DFT results

## Mn-Rh-Co compound Mn4RhCo3 in I4/mmm, #139, (100) slab, 6.1 Å thick film
BEEF-vdW results
magnetic moment: 2.44 Bohr magnetons per atom

## V-Mo-Al compound V2MoAl in Ama2, #40
PET-OMAD-S (machine-learned potential) results
arithmetic mean of the Voigt and Reuss shear moduli: 71.56 GPa
Hill Young's modulus EH: 189.0 GPa
VRH Poisson's ratio: 0.321
longitudinal wave velocity of the polycrystalline aggregate: 6.345 km/s
aggregate shear-wave velocity VS: 3.259 km/s
elastic-constant Debye temperature TD: 452.5 K

## rhodium zinc antimonide Rh3Zn2Sb in P-3m1, #164
HSE06 results
calculated energy band gap: 0.00 eV

## Y6PdBi2 in P-62m, (10-10) surface, 7.2 Å film
SOGGA results
remark: doubtful: it includes the strain energy of another functional's geometry
surface formation energy: 1.00 J/m2

## Bi2SSe2 in Pnma, #62, (010) slab, 8.1 Å thick film
HSE06 results
surface formation energy: 0.23 J/m2

## Sr-Pt-In compound Sr2PtIn6 in P-3m1, #164, (0001) slab, 12.6 Å thick film
PBEsol results
vacuum work function: 4.21 eV

## As4BiLa5 in I4/mmm, #139, neutral interstitial Bi, supercell of 30 atoms
LDA results
DOS within ~0.4 eV of EF: 0.222 states/eV per atom

## Ti-Pt-Ag-Al compound Ti2PtAgAl2 in P-6m2, #187, (11-20) slab, 8.8 Å thick film
PBEsol results
DOS within ~0.2 eV of EF: 0.932 states/eV per atom

## strontium zinc bismuth hydride SrZnBiH in P3m1, #156, (11-20) slab, 6.7 Å thick film
HSE06 results
calculated energy band gap: 1.83 eV

## Ca-Pt-Ga compound CaPtGa2, (010) slab, ca. 10 Å thick, outermost calcium exchanged for barium
HSE06 results
calculated energy band gap: 0.00 eV

## BaGeAs in P-6m2, (11-20) surface, 18.3 Å film
MACE-MPA-0 (machine-learned potential) results
surface formation energy: 0.36 J/m2

## CdCuGaHgSe4 in C2, #5
SCAN0 results
remark: doubtful: it includes the strain energy of another functional's geometry
ΔH_mix relative to CuHg2GaSe4 (I-42m) and CuCd2GaSe4 (I-42m): -0.270 meV/atom

## La3Co in Pnma, (001) surface, 6.5 Å film
PBEsol results
DOS within ~0.2 eV of EF: 1.451 states/eV per atom

## tungsten nickel silicide WNiSi, (001) slab, approximately 10 Å thick, indexed in the ordered unit cell, with Mo on the outermost W sites
HSEsol results
DOS within ~0.2 eV of EF: 0.419 states/eV per atom

## La2LuO4Te2Y in Amm2, #38
r2SCAN results
hole eff. mass (directional harmonic avg.): 0.516 mₑ
arithmetic mean of the Voigt and Reuss shear moduli: 28.75 GPa
Hill Young's modulus EH: 76.95 GPa
ΔH_mix relative to LaYO2Te (I4mm) and LaLuO2Te (I4mm): -0.180 meV/atom
VRH Poisson's ratio: 0.338
longitudinal wave velocity of the polycrystalline aggregate: 4.109 km/s

## Nb-Ir-Rh compound NbIr2Rh in P4/mmm, #123, substitutional Ta impurity at the Nb site, doped with 25% tantalum
LDA results
remark: doubtful: the k-mesh, or the interpolation on it, may be too coarse
DOS within ~0.4 eV of EF: 0.476 states/eV per atom

## Li3BrI2 in Imm2, (010) surface, 13.1 Å film
MGGAC results
IP: 7.42 eV

## strontium lutetium copper selenide SrLuCuSe3 in Cmcm, #63, substitutional P impurity at the Se site (5-fold site), 1-in-18 replacement
PBEsol results
energy of substitution: 1.99 eV

## YScN2 in R-3m
HSE12 results
calculated direct band gap: 2.065 eV

## Sr-Pd-In-Ga compound SrPdIn3Ga in Cm, #8
PBEsol results
volume: 22.8 Å³/atom

## Cl2H3Rb5 in C2/m, #12
HSE06 results
calculated width of the largest electronic gap close to EF: 4.114 eV
calculated energy gap between occupied and unoccupied states: 4.114 eV

## Al3AuCuNiZr3 in P3, #143, neutral B in an interstitial position, supercell of 27 atoms
HISS+SOC results
DOS within ~0.4 eV of EF: 0.332 states/eV per atom

## strontium iodide SrI4 in P-1, #2, neutral interstitial I, supercell of 30 atoms
HSE06 results
calculated width of the largest electronic gap close to EF: 1.043 eV
calculated energy gap between occupied and unoccupied states: 1.043 eV
total spin moment per cell: 1 Bohr magnetons
maximum local spin moment: 0.351 Bohr magnetons

## rubidium chromium iodide RbCrI3 in C2/m, #12, (100) slab, 13.6 Å thick film
PBEsol+DMFT results
largest lasting magnetic moment of any d shell in the paramagnetic regime: 4.042 Bohr magnetons
largest equal-time local magnetic moment of any d shell: 4.102 Bohr magnetons

## Ti2S3 (dititanium trisulfide) in P-31c, #163, neutral S vacancy, supercell of 40 atoms
GFN1-xTB (tight binding) results
DOS within ~0.4 eV of EF: 2.493 states/eV per atom

## β-HfMo2O8 in C2/c, Bi substituting for Hf, 1 in 4
r2SCAN results
total spin moment per cell: 1 Bohr magnetons
maximum local spin moment: 0.153 Bohr magnetons

## L12 FePd3, substitutional Bi impurity at the Pd site, 1-in-24 replacement
HISS results
remark: doubtful
total spin moment per cell: 33.62 Bohr magnetons

## Sc-Ta-Ga compound ScTaGa in P4/nmm, #129, (001) slab, 14.9 Å thick film
r2SCAN+D3(BJ)-ATM results
remark: doubtful
DOS within ~0.2 eV of EF: 0.440 states/eV per atom

## barium lead fluoride Ba2PbF6 in Immm, #71, (001) slab, 12.8 Å thick film
MACE-MPA-0 (machine-learned potential) results
surface formation energy: 0.54 J/m2

## Ni-Cu-Al compound NiCuAl in I4mm, #107, (110) slab, 6.2 Å thick film
MACE-MPA-0 (machine-learned potential) results
surface formation energy: 1.38 J/m2

## ordered LaP0.8As0.2, (001) slab, around 11 Å thick, {110} surface in the parent cubic setting, substitutional Ce on the outermost La sites
HSE06 results
calculated energy band gap: 0.00 eV

## Ca-Pd-Ni-Al compound CaPdNiAl5 in Imm2, #44, neutral Ca vacancy, supercell of 32 atoms
r2SCAN results
DOS within ~0.4 eV of EF: 0.374 states/eV per atom